Simulation summary

Q: What does r2SCAN+rVV10 give for a surface W atom (bonded to H and 10 W, and to C of the adsorbate; level with the adsorbate-free surface's top heavy atom) beside the adsorbed product of the step Me* → CH2* + H* (earlier: Me is adsorbed alone) on uncovered (110) face of tungsten (coverage 0.88 per nm²) (remark: the product may have lower forms)?
A: The W–H bond length is 1.99 Å, the W-W bond length (min) is 2.71 Å, the max. W-W bond distance is 3.24 Å and the tungsten–carbon bond distance to the adsorbate is 2.20 Å.